DFT results

cubic CoGe₂ in #225 by r²SCAN → volume per atom 14.6 Å³ per atom
monoclinic ordered TaSi₀.₅Ge₀.₅ in #10 by PET-OMAD-S (machine-learned potential) (remark: without LO-TO splitting) → highest Γ-point phonon frequency 383 1/cm